orthorhombic Co₃NiSi₈ in Pmmm | revTPSS | density of states within about 0.4 eV of the Fermi level: 0.248 states/eV per atom
SnGe4Si7 in Cm, P substituting for Si (site 2 of 7), 14.3% P | PBE | calculated gap between filled and empty levels: 0.000 eV